monoclinic hafnium dioxide (No. 14), V_O-Y_Hf complex, O sublattice position coordinated by 3 Hf atoms, mean separation 2.08 Å, total spin magnetization 1 μB (charge state 0), 0 μB (charge state -1) by r2SCAN (remark: the host also self-traps holes; such barriers missed their lab check, and real ones can be far lower) => classical hole capture barrier at charge -1 from the configuration coordinate diagram 2.45 eV
zinc-blende ZnS (F-43m), Ag on Zn's site, net spin 1 μB at charge 0 and 0 μB at charge -1 by HSE06 (remark: such barriers missed their lab check, and real ones can be far lower) => ΔEb for h⁺ capture (Marcus), initial charge state -1 0.13 eV
sinoite (disilicon dinitride oxide), Ni_Si defect, charge -2, spin 1, about C1 symmetry, nucleus: Si with 1 O at 1.65 Å and 3 N at 1.65 to 1.75 Å, 3.04 Å from the atom with the most spin by DD-PBE0 on HSE06 geometries (remark: the isotropic part lacks core polarization) => A_iso(²⁹Si) 2.03 MHz, silicon-29 dipolar hyperfine coupling constant (A∥ − A_iso)/2 0.40 MHz
MoO2Cl2* → MoO2Cl* + Cl* on Mo(321) already carrying 5.4 × 10¹⁴ Si adatoms/cm², 1.11 nm² surface supercell by harmonic transition-state theory on RPBE//rev-vdW-DF2 (remark: it may split as it lands; the barrier may be too high, as the path starts above the reactants' lowest state; may be too fast, as any rise to the separated fragments isn't counted) => log10 kf(200 °C) in s⁻¹ 8.4, log10 kf(300 °C) in s⁻¹ 9.3, log10 kf(400 °C) in s⁻¹ 9.9
amorphous 5:1:6 indium-gallium-zinc oxide, O atom (bonded to 1 In and 2 Zn at 1.91 to 2.12 Å), sample 6, generated by quenching, no defect introduced by r2SCAN (remark: such values missed their lab check; a learned potential made the glass) => C_Q (e²qQ/h) of ¹⁷O 3.51 MHz, ηQ 0.58
gaseous MnO2, name: manganese dioxide by G0W0@ωB97X-D3(BJ)//ωB97X-D3(BJ) (remark: not checked against measurements) => negative of the energy of occupied level 1 relative to vacuum, counted from the highest, degenerate levels grouped 10.2 eV, negative of the energy of occupied level 2 relative to vacuum, counted from the highest, degenerate levels grouped 11.2 eV, negative of the energy of occupied level 3 relative to vacuum, counted from the highest, degenerate levels grouped 11.6 eV, negative of the energy of occupied level 4 relative to vacuum, counted from the highest, degenerate levels grouped 11.9 eV, negative of the energy of occupied level 5 relative to vacuum, counted from the highest, degenerate levels grouped 12.7 eV, negative of the energy of occupied level 6 relative to vacuum, counted from the highest, degenerate levels grouped 13.7 eV
SiH3N(CH3)2* → SiH2N(CH3)2* + H* on Cl-precovered, Si-terminated TaSi2(10-12) (7.9 Cl/nm²), 1.53 nm² surface supercell by RPBE//rev-vdW-DF2 (remark: the surface itself rearranges; the layer rearranges into a higher form than its reference, and a lower one may exist; an adsorbed state may be short-lived; it may split as it lands; the layer has a lower arrangement that the search missed; may include a further rebuilding of the surface; the reactant is unbound in this method, so this means little) => transition-state energy relative to the adsorbed reactant 0.22 eV
wurtzite BeO (P63mc), Li on Be's site next to interstitial H, in its lowest form at each charge by HSE06 (remark: the pair may not be bound; not checked against measurements) => transition level ε(-2/0) measured from the VBM 6.33 eV, pressure coefficient of ε(0/-2) − EV 18 meV/GPa, rate of change with pressure of EC − ET for the (0/-2) level 32 meV/GPa
clean Ge(001)-2x1, reaction Ge2H6(g) → Ge2H5* + H* (dissociative adsorption; Ge2H5 goes to the Sn atom and H to the Ge atom) at neighbouring atoms of two dimers in one row (bare Ge and bare Sn), surface cell area 2.56 nm² by transition-state theory on HSE06-D3(BJ)//r2SCAN+rVV10 (remark: r2SCAN+rVV10 missed its lab check on barriers) => log10 of the reaction rate per free site in s⁻¹ from the gas at 1 Torr and 300 °C 1.7, log10 of the reaction rate per free site in s⁻¹ from the gas at 1 Torr and 400 °C 1.7, log10 of the reaction rate per free site in s⁻¹ from the gas at 1 Torr and 500 °C 1.7, log10 k (s⁻¹) for barrier crossing from the adsorbed state, 300 °C 6.4, log10 k (s⁻¹) for barrier crossing from the adsorbed state, 400 °C 7.3, log10 k (s⁻¹) for barrier crossing from the adsorbed state, 500 °C 7.9
ordered Hf0.5Zr0.5O2 (No. 2), Fe_Zr defect, chemically ordered alloy by DD-RSH-CAM (remark: this method missed its lab check on levels) => ZPL (h⁺ capture at q = -2) 4.54 eV, dFC (hole capture, initial charge state -2) 1.09 eV, average phonon energy for hole capture in charge state -2 72 meV, Huang–Rhys factor (lower bound) for hole capture in the -2 charge state 15.3, classical NMP hole-capture barrier (initial charge state -2) 2.72 eV, Eem (radiative h⁺ capture, initial charge -2) 3.45 eV
amorphous 2:3:1 indium-gallium-zinc oxide, In atom (neighbours O at 2.06, 2.07, 2.09 and 2.09 Å; H at 1.86 Å; nearest metal Ga at 3.21 Å; 1.86 Å from the defect) at interstitial H (charge -1; as H on metal; nearest metals In at 1.9 Å, In at 2.0 Å, Ga at 2.7 Å, In at 3.1 Å and Zn at 3.2 Å) by LAK ΔSCF on r2SCAN geometries (remark: not checked against measurements; a learned potential made the glass; usually not the lowest form at this charge; includes a lasting rearrangement of the glass; without the cell's charged background, about 0.2 eV higher per unit of positive charge) => In 3d BE shift vs. mean In BE of the defect-free film -0.47 eV
a-GeSe, one Ar atom, at one cell's bottleneck, in a ring of 7 Ge and 6 Se atoms, centred 2.15 Å from the nearest atom of the undisturbed glass, closest contact Ar to Ge 2.80 Å, at the transition state by r2SCAN+rVV10 (remark: a learned potential made the glass; bonds of the glass change) => Bader charge on Ar -0.08 e, greatest distance moved by any atom of the glass 1.15 Å, strain energy stored in the glass 1.38 eV
amorphous In-Ga-Zn oxide (In:Ga:Zn = 1:4:1), In atom (bonded to 5 O; 3.93 Å from the defect) at an O vacancy (charge +2; the missing O was bonded to 3 Ga; nearest metals Ga at 2.4 Å, Ga at 2.7 Å, Ga at 2.9 Å, Ga at 3.3 Å and Ga at 3.5 Å) by r2SCAN (remark: such values missed their lab check, which had only other elements; a learned potential made the glass) => quadrupole coupling constant C_Q of ¹¹⁵In 114 MHz, ηQ 0.80
a single Ta adatom on Pt(111) under 3% of biaxial tension by transition-state theory on PBEsol (remark: not checked against measurements) => hopping rate per path in the easiest direction at 25 °C 150000 s⁻¹, hopping rate per path in the easiest direction at 100 °C 4.6e+06 s⁻¹, hopping rate per path in the easiest direction at 250 °C 2.2e+08 s⁻¹, hopping rate per path in the easiest direction at 400 °C 1.9e+09 s⁻¹
P4̅m2 InAlP2 with C at 1.4×10²¹ cm⁻³ on 6.25% of P sites, ordered alloy, neutral dopants in a periodic supercell, undoped r2SCAN lattice parameters, without SOC by LAK on r2SCAN geometries (remark: not checked against measurements) => ratio of doped to pristine band group velocity at the Fermi level, with supercell folding corrected for 0.97, spectral weight of the unfolded band at the Fermi surface 98 %, C character of the band at the Fermi surface 5.6 %, fraction of the band on the replaced host atom prior to doping, at the Fermi surface 4.8 %
interfacial As dangling bond backed by two Ga and one Al, with F added, in Al2O3 on As-terminated GaAs(001), 1.0 Å inside GaAs from interface 2, where its bottom As-terminated (001) surface meets Al2O3 by HSE06 (remark: one site in one model; the passivant doesn't stay bonded at the defect; the defect moves or rebonds away from this site) => net spin magnetic moment in charge state -2 0.00 μ_B, shortest bond length of the F atom, to Al, charge state -2 1.721 Å, IAO partial charge on F (charge state -2) -0.60 e
dissociation step *Ru(CO)5 → *Ru(CO)4 + *CO on H/Ru(0001) with 10.1 H atoms per nm² already on the surface, 1.59 nm² surface supercell by harmonic transition-state theory on RPBE//rev-vdW-DF2 (remark: the search may have missed a lower arrangement of the layer; may be too fast, as any rise to the separated fragments isn't counted) => common logarithm of the reaction probability per surface collision from the gas phase at 300 °C, layer blocking not included 0.0
amorphous 2:1:3 indium-gallium-zinc oxide, O atom (neighbours Ga at 1.86 Å (which has 4 O), Zn at 1.89 Å (4 O), In at 2.15 Å (6 O)), sample 6, generated by quenching, no defect introduced by LAK ΔSCF on r2SCAN geometries (remark: not checked against measurements; a learned potential made the glass) => O 1s BE shift vs. mean O BE of the defect-free film 0.41 eV
alpha-quartz silicon dioxide (No. 154), Na_i-Sn_Si complex, charge 0, spin 1/2, about C1 symmetry, nucleus: O with 1 Si at 1.59 Å and 1 Sn at 1.99 Å, 1.99 Å from the atom with the most spin by HSE06 => ¹⁷O A_iso -99.0 MHz, ¹⁷O anisotropic HFCC A_aniso (A∥ = A_iso + 2A_aniso) -27.7 MHz, electric quadrupole interaction constant eQV_zz/h of O-17 4.08 MHz, quadrupolar asymmetry parameter ηQ 0.84, Voronoi spin population of the atom 0.165 electrons, s-orbital spin population in the atom's PAW sphere 0.012 electrons
gas-phase TS for protolytic formation of SiBr(OCH3)3 from SiBr2(OCH3)2 and CH3OH with release of HBr, on the singlet surface by ωB97X-D3(BJ) => imaginary-mode wavenumber (magnitude) 106 cm-1, Hirshfeld group charge Q of the atoms originating from the first reactant -0.28 e
unpassivated GaP(110) surface, etch step *GaF2 + F2(g) → *GaF2-F + F (on 1 P), where F is shared with Ga (F2 splitting its F-F bond; once the site has reacted with 2 F2), 1.25 nm² supercell by r2SCAN+rVV10 (remark: its k-points omit Γ, so the gap may be too wide) => slab valence band maximum (VBM) including surface states, relative to vacuum, before reaction -6.63 eV, slab LUMO energy vs. vacuum before the reaction step -4.75 eV
β-gallia (No. 12), H_i-Fe_Ga complex, minimum-energy configuration at every charge state by HSE06 (remark: the supercell may bias an open shell's anisotropy; not checked against measurements) => dΔE_f/dε for (001) in-plane biaxial strain (positive in tension), q = +1, εF = 0 at the VBM -68 meV/%, strain derivative of the defect formation energy under uniaxial tension along [100], charge state +1, Fermi level at the VBM -22 meV/%
monoclinic (P21/c) Hf0.5Zr0.5O2 with Al on 6.25% of the cation sites and Cl on 3.12% of the anion sites, stress-free, one quasi-random Hf15Zr15Al2O62Cl2 cell by PBEsol (remark: not checked against measurements) => average high-frequency dielectric constant ε∞ 5.07
α-quartz germanium oxide, N_O-N_O complex, charge -1, spin 1/2, about C1 symmetry, nucleus: N with 2 Ge at 1.81 Å, part of the defect and with the most spin by HSE06 (remark: this charge is never the stable one) => ¹⁴N HFC principal value Aii (lowest in magnitude) -12.5 MHz, nitrogen-14 hyperfine interaction tensor eigenvalue with the middle absolute value -12.8 MHz, largest-magnitude principal component of the nitrogen-14 hyperfine interaction 106 MHz, core contribution to A_iso(¹⁴N) -40.1 MHz
the reaction cyclo[CCHCHCHCH]* → cyclo[CCCHCHCH]* + H* on Rh(100) by harmonic transition-state theory on RPBE//rev-vdW-DF2 => log10 kf(200 °C) in s⁻¹ 7.8, log10 kf(300 °C) in s⁻¹ 8.8, log10 kf(400 °C) in s⁻¹ 9.4, log10 of the reverse rate constant in s⁻¹ at 300 °C, per site at unit coverages 8.6
rock-salt lead(II) selenide (No. 225), H_i defect by r2SCAN+rVV10 => Bader charge of the H atom in charge state +1 -0.08 e, Bader charge of the H atom in charge state -1 -0.46 e
an extra Ir atom in amorphous Y2O3, charge +1, mean over cells by PBEsol on r2SCAN geometries (remark: not checked against measurements; a learned potential made the glass; a lower path may be missing) => Em (10 Å, from lowest-energy site) 3.69 eV
monoclinic zirconium oxide (No. 14), Tc_Zr defect, spin magnetic moments of 1 and 0 μB in charge states -4 and -5, respectively by HSE06 (remark: one charge is never the lowest (negative U); such barriers missed their lab check, and real ones can be far lower) => classical activation energy for electron capture at charge -4, from the CC diagram 0.03 eV, Marcus electron-capture barrier, q = -4 0.03 eV
hexagonal gallium(III) nitride, Sc_Ga-Li_Ga complex, spin magnetic moments of 1 and 0 μB in charge states -1 and -2, respectively by r2SCAN (remark: such energies were too low in their lab check) => Eem^vert (e⁻ capture, initial q = -1) 1.19 eV, optical ionization energy (vertical) for hole detrapping from charge -1 1.18 eV
Hf0.5Zr0.5O2 in the monoclinic P21/c phase with cation-site fractions of 3.12% Al and 3.12% Sc and a compensating O-site vacancy fraction of 1.56%, cell and ions relaxed to zero stress, single Hf15Zr15AlScO63 SQS cell by r2SCAN (remark: not checked against measurements) => relative energy (polar Pca2_1 phase = 0) -52.0 meV per formula unit
GaF3(01-12) (5-fold-coordinated site), ligand transfer F* + BBr3 → Br* + BFBr2, which hands Br to a top Ga atom (originally bonded to 5 F), surface unit cell of 2.01 nm² by ωB97M-V//r2SCAN+rVV10 (remark: not checked against measurements) => adsorption energy of the unreacted molecule (negative = exothermic) -1.28 eV, ΔE_rxn (separated reactants → separated products) -0.93 eV, energy of the adsorbed products relative to the separated reactants, before desorption -1.29 eV, energy change on desorption of the gaseous product 0.36 eV
regular germanium-germanium bond close to the Ge(001)/nitrided GeO2 interface, z = 0.1 Å into a-GeO2 (z = 0 at interface 2), bonding neighbors: 3 Ge, 1 O by HSE06 (remark: one site in one model) => net spin magnetic moment in charge state -1 1 μ_B, shortest distance across the site, Ge-Ge (charge state -1) 2.49 Å, largest Hirshfeld atomic magnetic moment, on Ge, in charge state -1 0.32 μ_B